Task: estimate the r²SCAN50 result for hexagonal Rb2AgCuTe2 in #187.
Answer: computed E$_g$ (direct) 3.668 eV

Q: What does TASK give for CrRh$_4$NiAl$_2$ in P4/mmm, #123 (on the lattice of CrRh4NiGa2)?
A: The magnetic moment is 0.62 μB/atom.